Calculated properties

r²SCAN+rVV10 predicts that the ligand transfer O* + Hacac → O-H* + acac*, which hands acac to a top Ti atom (originally bonded to 5 O) on bare anatase TiO2(101) (1.55 nm² cell) has a length of the newly formed O-Ti bond in the product of 2.00 Å and a length of the newly formed H-O bond in the product of 0.97 Å.